When monoclinic Nb₂S(100) in C2/m (20.4 Å film) is calculated with r²SCAN+SOC (remark: doubtful: it includes the strain energy of another functional's geometry), the surface energy is 1.08 J/m².

When the (001) surface of La2Pd2Au3 in C2/m (20.1 Å film) is calculated with PBEsol, the surface energy is 1.29 J/m².

When the (001) surface of Mg2GeSi2O8 in C2/m (7.6 Å film) is calculated with PBEsol, the surface energy is 1.47 J/m².

We ran MACE-MPA-0 (machine-learned potential) on tetragonal KNaSmNbO₅(100) in P4/nmm (5.6 Å film) and found that its surface energy is 0.71 J/m².

When the (010) surface of Zr3Ir2NiZnAl2 in Amm2 (18.3 Å film) is calculated with HSE06 (remark: doubtful: it includes the strain energy of another functional's geometry), the surface energy is 2.37 J/m².

When the (100) surface of Nb2Pd in Fmmm (5.4 Å film) is calculated with HSE06 (remark: doubtful: it includes the strain energy of another functional's geometry), the surface energy is 2.33 J/m².

We ran HSE06 on the (100) surface of Tl2HgGeTe4 in I-42m (4.2 Å film) and found that its surface energy is 0.17 J/m².

When tetragonal HfTi₂Al₄(101) in I4/mmm (16.6 Å film) is calculated with PBEsol, the surface energy is 1.91 J/m².